- Hf2NbN3(10-10) slab [P-3m1], 8.3 Å thick film: PBE workfunction 4.0 eV
- In2NAs [R3m], C-on-N substitution (C_N), 1 in every 7, with -2% equibiaxial strain parallel to (0001) in the ordered crystal's frame: MACE-MPA-0 (machine-learned potential) substitution energy E_sub 1.3 eV
- ordered In0.4Ga0.6As [C2]: PET-MAD-S 1.6 (machine-learned potential) volume 25 Å³/atom
- ordered Al0.25Ga0.75N [P-43m]: PBE GaN–AlN mixing energy (F-43m endmembers as reference) 1.999 meV per atom
- fluorite-type PtAl2 [Fm-3m], neutral Al on the Pt site (Al_Pt), supercell of 48 atoms: LDA electronic DOS in a window of about ±0.4 eV centered on the Fermi energy 0.369 states/eV per atom
- Zr3S4Se2, neutral Se vacancy (V_Se) in a sheet, supercell of 27 atoms: PBEsol calculated largest energy gap near the Fermi level 1.047 eV, calculated HOMO-LUMO gap 0.000 eV
- Nb4C3 [R-3m], Si-on-C substitution (Si_C) (site 2 of 2), 1 of 12 replaced: PBE electronic DOS in a window of about ±0.4 eV centered on the Fermi energy 0.374 states/eV per atom
- In3AuSn [Cm]: MACE-MPA-0 (machine-learned potential) (remark: without LO-TO splitting) highest phonon wavenumber at q = 0 (without LO–TO splitting) 114 cm-1
- MgCdZn3Se5(11-20) slab [R3m], 8.2 Å thick film: HSE06 electron affinity χ 3.5 eV
- BaCaBi2S4F2, sheet: PBE electron affinity χ 4.4 eV
- Au3Ag(010) slab [C2/m], 5.7 Å thick film: PW91 workfunction 4.5 eV
- TiGeSi(001) slab [C2/c], 6.5 Å thick film: PBE surface energy per unit area 1.7 J/m^2